{"compound": "ScMg3Pd3", "space_group": "R3m", "method": "r²SCAN", "spectral width of the indefinite-permittivity range [eV]": 0.00, "mean imaginary part of the interband dielectric function from 800 to 2500 nm": 50}
{"compound": "Co2PdTe6", "space_group": "P-31m", "method": "r2SCAN+rVV10", "spectral width of the indefinite-permittivity range [eV]": 0.00, "mean imaginary part of the interband dielectric function from 800 to 2500 nm": 29}
{"compound": "GaZr6N4", "space_group": "Cmcm", "method": "r²SCAN", "spectral width of the indefinite-permittivity range [eV]": 0.00, "mean imaginary part of the interband dielectric function from 800 to 2500 nm": 39}
{"compound": "CaMnCuC", "space_group": "P4/nmm", "method": "r²SCAN", "spectral width of the indefinite-permittivity range [eV]": 0.00, "mean imaginary part of the interband dielectric function from 800 to 2500 nm": 29}
{"compound": "Au4SnSb", "space_group": "C2/m", "method": "r²SCAN", "spectral width of the indefinite-permittivity range [eV]": 0.00, "mean imaginary part of the interband dielectric function from 800 to 2500 nm": 51}
{"compound": "La4CoInTe", "space_group": "Cmcm", "method": "r²SCAN", "spectral width of the indefinite-permittivity range [eV]": 0.00, "mean imaginary part of the interband dielectric function from 800 to 2500 nm": 28}
{"compound": "Mg5Pt6In", "space_group": "Immm", "method": "r²SCAN", "spectral width of the indefinite-permittivity range [eV]": 0.00, "mean imaginary part of the interband dielectric function from 800 to 2500 nm": 20}
{"compound": "Sc2MgPd2", "space_group": "P4/mbm", "method": "r²SCAN", "spectral width of the indefinite-permittivity range [eV]": 0.00, "mean imaginary part of the interband dielectric function from 800 to 2500 nm": 41}